r2SCAN meta-GGA gives Zr2CoGa8 in P4/mmm a volume of 16.3 Å³ per atom.

r2SCAN meta-GGA gives YRuSb in Pnma a volume of 21.1 Å³ per atom.